DFT results

DFT-r2SCAN run on ScCu4Sn (100) surface [#216] finished: work function Φ = 3.74 eV
r2SCAN+rVV10 run on Ti3N2 (11-23) surface [#167] finished: work function Φ = 4.00 eV
DFT-PBEsol run on NbMoB (130) surface [#63] finished: work function Φ = 4.11 eV
DFT-r2SCAN run on B2 IrAl (211) surface finished: work function Φ = 4.87 eV
DFT-r2SCAN run on Y3Cu9Al2 (100) surface [#71] finished: work function Φ = 3.95 eV
DFT-r2SCAN run on TiWB [Cmcm], (151) surface finished: work function Φ = 3.84 eV
DFT-r2SCAN run on Ir3Ge4 (211) surface [#62] finished: work function Φ = 4.75 eV
DFT-r2SCAN run on ordered UGa0.5Al1.5 (02-21) surface [#166] finished: work function Φ = 3.73 eV
DFT-PBEsol run on Zr3P (211) surface [#86] finished: work function Φ = 3.85 eV
DFT-r2SCAN run on hexagonal close-packed Zr (10-13) surface finished: work function Φ = 3.50 eV; vs experiment: Zr (α, P63/mmc): work function = 4.05 eV
DFT-r2SCAN run on Mg5Pd2 (10-11) surface [#194] finished: work function Φ = 3.60 eV
DFT-r2SCAN run on SrPd2Zn2 (112) surface [#139] finished: work function Φ = 3.60 eV
r2SCAN+rVV10 run on ZrCuSiAs (111) surface [#129] finished: work function Φ = 4.39 eV
DFT-r2SCAN run on Y5Fe2Te2 (001) surface [#63] finished: work function Φ = 3.71 eV
DFT-r2SCAN run on Y2InSn3 (131) surface [#65] finished: work function Φ = 3.83 eV
DFT-r2SCAN run on MgPdAl (100) surface [#74] finished: work function Φ = 4.24 eV
DFT-r2SCAN run on Ti5In2 (001) surface [#12] finished: work function Φ = 3.52 eV
DFT-r2SCAN run on CsNdCuTe3 [Cmcm], (100) surface finished: work function Φ = 4.33 eV
DFT-r2SCAN run on ZrCuZn5 (112) surface [#123] finished: work function Φ = 4.03 eV
DFT-r2SCAN run on L12 CoNi3 [Pm-3m], (111) surface finished: work function Φ = 4.90 eV
r2SCAN+rVV10 run on LaCrSb3 [Pbcm], (101) surface finished: work function Φ = 4.09 eV
r2SCAN+rVV10 run on TiZnGa2 (111) surface [#123] finished: work function Φ = 4.63 eV
DFT-r2SCAN run on CrGa4 (321) surface [#229], NM calculation finished: work function Φ = 4.30 eV
r2SCAN+rVV10 run on BaAl5 (21-32) surface [#191] finished: work function Φ = 3.53 eV
DFT-r2SCAN run on Ni5Ge3 (31-3) surface [#15], NM calculation finished: work function Φ = 4.83 eV
DFT-r2SCAN run on Ta2Mo5 (10-14) surface [#166] finished: work function Φ = 4.18 eV
DFT-r2SCAN run on Y3Pd2 (10-10) surface [#148] finished: work function Φ = 3.28 eV
DFT-r2SCAN run on Pt5In2 (110) surface [#66] finished: work function Φ = 4.83 eV
DFT-r2SCAN run on ThAl3 [P63/mmc], (20-21) surface finished: work function Φ = 4.01 eV
DFT-r2SCAN run on Ca3Cu2Al7 (01-12) surface [#166] finished: work function Φ = 3.58 eV
DFT-r2SCAN run on Sc3ZnO [Pm-3m], (111) surface finished: work function Φ = 4.14 eV
DFT-r2SCAN run on CaCu5-type YFe5 (20-21) surface [#191] finished: work function Φ = 3.68 eV